Q: What does optB88-vdW//rev-vdW-DF2 give for atomic Cl adsorbed on Si-terminated Mo3Si(110) precovered with 5.9 I per nm² (1.35 nm² cell) (remark: the same calculation in rev-vdW-DF2 missed its lab check on clean surfaces)?
A: The adsorption energy E_ads (negative = bound) is -2.44 eV and the ΔE_ads relative to the clean surface (positive = weaker adsorption) is 0.88 eV.

Q: What does RPBE//rev-vdW-DF2 give for F-precovered Rh(111) (11.9 F per nm²) with adsorbed CH₃OH (1.01 nm² surface supercell) (remark: the same calculation in rev-vdW-DF2 missed its lab check on clean surfaces)?
A: The adsorption energy E_ads (negative = bound) is -0.46 eV and the ΔE_ads relative to the clean surface (positive = weaker adsorption) is -0.43 eV.

Q: What does rev-vdW-DF2 give for F-precovered Mo(321) (10.8 F per nm²) with adsorbed N₂H₄ (1.11 nm² surface supercell) (remark: this method missed its lab check on clean surfaces; the layer rearranges into a higher form than its reference, and a lower one may exist)?
A: The adsorption energy E_ads (negative = bound) is -1.39 eV and the ΔE_ads relative to the clean surface (positive = weaker adsorption) is 0.49 eV.

Task: estimate the RPBE-D3//r²SCAN+rVV10 result for atomic N adsorbed on GaN(10-10), with one NH2 on each top Ga and one H on each top N (adsorbate density 1.01 nm^-2) (remark: not checked against measurements; at best metastable, as a reacted form is lower in r2SCAN+rVV10).
Answer: adsorption energy (negative if bound) -1.46 eV and adsorption energy using one-half the total energy of free N₂ as the zero 3.60 eV

Q: What does optB88-vdW//rev-vdW-DF2 give for Si-precovered Ru(10-15) (5.9 Si per nm²) with adsorbed RuO₄ (1.35 nm² surface supercell) (remark: the same calculation in rev-vdW-DF2 missed its lab check on clean surfaces)?
A: The adsorption energy E_ads (negative = bound) is -6.69 eV.